First-principles data

Task: estimate the GGA-PBE result for the (0001) surface of hcp Ni (P63/mmc) (4.0 Å film).
Answer: magnetic moment 0.66 Bohr magnetons per atom

Task: estimate the r²SCAN result for Nb₂O₈TaW (Cmm2).
Answer: calculated energy gap 0.00 eV

Q: What does PET-OMAD-S (machine-learned potential) give for a neutral cadmium interstitial in Cd₃Te₄Zn (P4̄3m) (32-atom cell, from the pure elements)?
A: The defect formation energy is 1.53 eV.

Q: What does GGA-PBEsol give for the neutral selenium vacancy (site 3 of 3) in a sheet of SSeW (27-atom cell) (remark: doubtful)?
A: The ionization potential is 5.57 eV.

Q: What does PBE+D3(BJ) give for neutral antisite niobium on the yttrium sublattice in NbSe₄Y (P6̄m2) (24-atom cell)?
A: The mean outward relaxation of the nearest neighbours around the defect is -0.216 Å and the largest atomic shift in the host crystal is 0.216 Å.

Task: estimate the r²SCAN+D3(BJ) result for a two-dimensional crystal of Bi₃S₂SbSe₃Te (Cm) (1 layer) (remark: doubtful).
Answer: ionization potential 6.16 eV

Q: What does GGA-PBE give for the neutral nitrogen vacancy in Al₆C₃N₂ (R3̄m) (33-atom cell, from the pure elements)?
A: The defect formation energy is 4.20 eV.

Task: estimate the PBE+D3 result for a two-dimensional crystal of In₂SSe (R3m) (4 layers) (remark: doubtful).
Answer: CBM depth below vacuum 4.58 eV